r²SCAN gives Mg2NbIr (F-43m) a cohesive energy with SOC of 4.37 eV per atom. r²SCAN+rVV10 predicts that monoclinic TaOCl2 (C2/m, No. 12) has a cohesive energy with SOC of 5.48 eV per atom. r²SCAN+rVV10 predicts that C14H20ClIrN2S (P-1) has a cohesive energy with SOC of 4.60 eV per atom. r²SCAN gives trigonal K2IrCuH6 (P-3m1, No. 164) a cohesive energy with SOC of 2.95 eV per atom. r²SCAN predicts that triclinic Lu3TaO7 (P-1, No. 2) has a cohesive energy with SOC of 7.29 eV per atom. r²SCAN gives monoclinic Rb5OsO6 (C2/m, No. 12) a cohesive energy with SOC of 3.86 eV per atom. r²SCAN gives rhombohedral KOsF6 (R-3, No. 148) a cohesive energy with SOC of 4.15 eV per atom. r²SCAN gives rhombohedral MgPt3(SO4)6 (R3, No. 146) a cohesive energy with SOC of 4.25 eV per atom. r²SCAN gives tetragonal PtRuO4 (I4_1md, No. 109) a cohesive energy with SOC of 4.71 eV per atom. r²SCAN predicts that Li2ZrWN4 (Pmn21) has a cohesive energy with SOC of 5.54 eV per atom. r²SCAN predicts that monoclinic CuIrS2 (C2/m, No. 12) has a cohesive energy with SOC of 4.39 eV per atom. r²SCAN gives monoclinic La2WO6 (P2_1/c, No. 14) a cohesive energy with SOC of 6.80 eV per atom. r²SCAN+rVV10 predicts that orthorhombic Rb2CuTaS4 (Fddd, No. 70) has a cohesive energy with SOC of 4.51 eV per atom. r²SCAN predicts that rhombohedral K2La2IrO7 (R-3c, No. 167) has a cohesive energy with SOC of 5.32 eV per atom. r²SCAN gives monoclinic Na3IrCl6 (P2_1/c, No. 14) a cohesive energy with SOC of 3.25 eV per atom. r²SCAN gives monoclinic Na5Hf2F13 (C2/m, No. 12) a cohesive energy with SOC of 5.05 eV per atom. r²SCAN predicts that monoclinic Li2MgIrO4 (P2/m, No. 10) has a cohesive energy with SOC of 4.72 eV per atom. r²SCAN predicts that TaFeOsAl (F-43m) has a cohesive energy with SOC of 6.34 eV per atom. r²SCAN predicts that monoclinic KScW2O8 (C2/c, No. 15) has a cohesive energy with SOC of 6.27 eV per atom. r²SCAN gives CaYIr (F-43m) a cohesive energy with SOC of 4.69 eV per atom. r²SCAN predicts that monoclinic La2IrO6 (P2_1/c, No. 14) has a cohesive energy with SOC of 5.94 eV per atom. r²SCAN+rVV10 predicts that Rb2PtCl4F2 (I4/mmm) has a cohesive energy with SOC of 3.38 eV per atom. r²SCAN gives cubic TaIrSi (F-43m, No. 216) a cohesive energy with SOC of 7.03 eV per atom. r²SCAN+rVV10 gives C16H13NO6W (P-1) a cohesive energy with SOC of 5.18 eV per atom. r²SCAN+rVV10 gives trigonal Rb2Pt(OH)6 (P-3, No. 147) a cohesive energy with SOC of 3.79 eV per atom. r²SCAN gives Na5TaO5 (C2/c) a cohesive energy with SOC of 4.67 eV per atom. r²SCAN gives ZnHfN2 (I-42d) a cohesive energy with SOC of 5.36 eV per atom. r²SCAN predicts that orthorhombic CuTa2O6 (Immm, No. 71) has a cohesive energy with SOC of 6.55 eV per atom. r²SCAN predicts that KNa2TaO4 (I-42m) has a cohesive energy with SOC of 5.20 eV per atom. r²SCAN gives tetragonal AlTaO4 (I4_1md, No. 109) a cohesive energy with SOC of 6.91 eV per atom. r²SCAN predicts that tetragonal HfNiPt2 (P4/mmm, No. 123) has a cohesive energy with SOC of 6.17 eV per atom. r²SCAN predicts that orthorhombic PtP2 (Pnnm, No. 58) has a cohesive energy with SOC of 4.73 eV per atom.